First-principles data

Calculations on orthorhombic MoW2O9 (molybdenum tungsten oxide) (Cmmm) with GGA-PBE yield a formation energy from the elements of -2.06 eV atom⁻¹.

With MACE-MPA-0+D3(BJ) (machine-learned potential), we obtain for tetragonal ordered Hf0.5Zr0.5Ge0.5Si0.5O4 (I-4) a formation energy from the elements of -3.07 eV atom⁻¹.

Calculations on rhombohedral ordered Sr0.5Ca0.5CO3 (R-3) with GGA-PBEsol yield a formation energy from the elements of -2.35 eV atom⁻¹.

With PET-OMat-S (machine-learned potential), we obtain for hexagonal Rb3Cr2Cl9 (rubidium chromium chloride) (P6_3/mmc) a formation energy from the elements of -1.73 eV atom⁻¹.